Simulation summary

## Mn3Se4 (space group Fd-3m)
r2SCAN meta-GGA results
net moment: 1.86 μB/atom

## LiBiO2 (space group P4mm)
r2SCAN+rVV10 results
net moment: 0.00 μB/atom

## SrCuF4 (space group I4/mcm)
DFT (PBE) results
net moment: 0.00 μB/atom

## TiGeSb (space group P4/nmm)
r2SCAN meta-GGA results
net moment: 0.00 μB/atom

## Ba2Ni2O5 (space group I4_1/amd)
DFT (PBEsol) results
net moment: 0.00 μB/atom

## KLiGeF6 (space group P63mc)
HSEsol results
net moment: 0.00 μB/atom

## Li4CuNBr2 (space group Immm)
r2SCAN meta-GGA results
net moment: 0.00 μB/atom

## YW3B2 (space group P6/mmm)
DFT (PBE) results
net moment: 0.00 μB/atom

## CrSbO3 (space group R-3)
r2SCAN+U results
net moment: 0.00 μB/atom

## BaHfF6 (space group R-3)
HSE06 hybrid DFT results
net moment: 0.00 μB/atom

## ZnInGaS4 (space group P3m1)
HSEsol results
net moment: 0.00 μB/atom

## AgSO4 (space group Ibam)
HSE06 hybrid DFT results
net moment: 0.00 μB/atom